Calculated properties

Within DFT-r2SCAN, Be4TeO7 [F-43m, #216] (temperature: 150) is found to have a lattice thermal conductivity along c at 150 K by the Boltzmann equation in r2SCAN of 229.32 W/(m K).